Computed values

## Ir1 La1 O6 Sb1 (space group P312), neutral O-site vacancy, 27-atom cell
DFT (r2SCAN) results
density of states within about 0.4 eV of the Fermi level: 0.250 states/eV per atom
spin polarisation near the Fermi level: -59.28 %
net spin moment of the cell: 3 μB
largest spin moment on one atom: 0.569 μB

## Ca1 La2 Zn1 (space group P4mm), neutral La-site vacancy (13-fold site), 32-atom cell
vdW-DF-cx results
density of states within about 0.4 eV of the Fermi level: 1.144 states/eV per atom

## Au4 Ba2 Ge3 Zn1 (space group P-4m2)
DFT-PBEsol results
density of states within about 0.4 eV of the Fermi level: 0.440 states/eV per atom

## Hf2 Se10 Sn2 Zr1 (space group P-1), substitutional S impurity at the Se site (next to 1 Hf and 2 Sn), 1 in 20
rVV10 results
density of states within about 0.4 eV of the Fermi level: 0.301 states/eV per atom

## BaTi4O6 (space group P4/mmm)
hybrid DFT (HSE06) results
density of states within about 0.4 eV of the Fermi level: 0.283 states/eV per atom

## Ca1 Ir3 Ti2 (space group P4/mmm), neutral native Ir interstitial, 54-atom cell
DFT (r2SCAN) results
remark: doubtful
density of states within about 0.4 eV of the Fermi level: 0.504 states/eV per atom

## Pt4TiSi3 (space group Cmm2)
HSE03 results
remark: doubtful: the cells may differ in a second way, such as a distortion that only some of them made, so their differences needn't come from the stated change
density of states within about 0.4 eV of the Fermi level: 0.240 states/eV per atom

## Ca1 Pd6 Y1 (space group P-6m2), neutral Y-site vacancy, 48-atom cell
DFT (r2SCAN) results
density of states within about 0.4 eV of the Fermi level: 0.764 states/eV per atom

## WTiMo2Te8 (space group P-6m2), Sb substituting for Te (site 1 of 4), 1 in 24
optB86b-vdW results
density of states within about 0.4 eV of the Fermi level: 0.376 states/eV per atom

## Bi1 Rh1 S2 (space group R-3m)
r²SCAN+SOC results
density of states within about 0.4 eV of the Fermi level: 0.245 states/eV per atom

## Ge1 Ni1 Sn2 Sr1 (space group I4mm), neutral Ge-site vacancy, 25-atom cell
DFT (LDA) results
density of states within about 0.4 eV of the Fermi level: 0.395 states/eV per atom

## Al2 Ir3 Mn1 (space group P4/mmm), neutral Mn-site vacancy, 24-atom cell
TM results
density of states within about 0.4 eV of the Fermi level: 0.427 states/eV per atom
spin polarisation near the Fermi level: 18.94 %
net spin moment of the cell: 3.266 μB
largest spin moment on one atom: 3.496 μB